First-principles data

According to PBE, PZT 50/50 (I4mm, no. 107) (+1% uniaxial strain along [001]) has a theoretical band gap Eg of 2.29 eV.
According to PBE, ZnFeNiO4 (Imma) (-0.5% biaxial strain in the (100) plane) has a theoretical band gap Eg of 0.00 eV.
At the r2SCAN level, AlGa₂LuSe₆ (R3, no. 146) shows a theoretical band gap Eg of 0.77 eV.
At the BLYP level, a sheet of InSbTe3 (+3% biaxial strain in its plane) shows a theoretical band gap Eg of 0.00 eV.
At the HSE06@PBE level, In3Ga2AlN6 (P3m1) shows a theoretical band gap Eg of 1.06 eV.
According to GW (G0W0 from PBE), Na2O (Fm-3m) (-2.4% uniaxial strain along [111]) has a theoretical band gap Eg of 3.49 eV.
At the HSEsol level, bismuth antimonate (Pnna, no. 52) (at 5 GPa) shows a theoretical band gap Eg of 4.30 eV.
According to PBE, calcium hydride chloride (P6₃/mmc, no. 194) has a theoretical band gap Eg of 3.73 eV.
At the RPBE level, rutile hafnium oxide shows a theoretical band gap Eg of 4.14 eV. Measurements on HfO2 (phase not stated) find a band gap of 5.9 eV.
According to HSE06@PBE, HfSiO4 (I-4m2) (-0.75% biaxial strain in the (001) plane) has a theoretical band gap Eg of 5.81 eV. Measurements on unstrained HfSiO4 (amorphous) find a band gap of 6.0 eV.
According to PBEsol, PbSiSb2 (P3m1) (on the lattice of PbSiBi2) has a theoretical band gap Eg of 0.00 eV.
At the non-SCC DFTB (tight binding) level, w-BN (P63mc) (+1.6% biaxial strain in the (10-10) plane) shows a theoretical band gap Eg of 8.30 eV. In experiments on unstrained BN (phase not stated), the band gap is 6.4 eV (300 K, indirect).